Crystal & System & Functional & Remark & Solute segregation energy to the lowest-energy site from a substitutional site in bulk Cu (negative if bound) [eV] \\
\hline
W at the Σ7 (321)[-111] symmetric tilt grain boundary in fcc Cu & one solute atom per 0.96 nm² & PBEsol & the same calculation in r2SCAN missed its lab check & -0.54 \\